DFT results

Crystal  Space group  System  Functional  d(C–N) for the nearest N atom among the neighbours of C and of its original site [angstrom]  k$_{stretch}$(C–N) for the N closest to C among those adjacent to it or to its initial site [eV/Å²]  Carbon–nitrogen separation (2nd–3rd closest N atoms neighbouring C or its initial position) [angstrom]  C–N stretching force constant for the 2nd to 3rd nearest N atoms among the neighbors of C and of its initial site [eV/Å²]  C–N distance (4th nearest N among the neighbors of C and of its original site) [angstrom]  k$_{stretch}$(C–N) for the 4th closest N to C among those adjacent to it or to its initial site [eV/Å²]
wurtzite AlN  P63mc  C on Al's site, neutral, 1 unpaired electron, C relaxed off the site  r2SCAN  1.49  11.3  1.50  10.5  2.69  0.6